{"formula": "C13H12F3IN2", "sg": "P-1", "xc": "r2SCAN with spin–orbit coupling", "r2SCAN gap with the coupling [eV]": 3.60}
{"formula": "YSeCl", "sg": "Pmmn", "xc": "r2SCAN with spin–orbit coupling", "r2SCAN gap with the coupling [eV]": 2.62}
{"formula": "C16H10O5", "sg": "Pc", "xc": "r2SCAN with spin–orbit coupling", "r2SCAN gap with the coupling [eV]": 3.53}
{"formula": "Cs2PbO2", "sg": "P-1", "xc": "r2SCAN with spin–orbit coupling", "r2SCAN gap with the coupling [eV]": 2.13}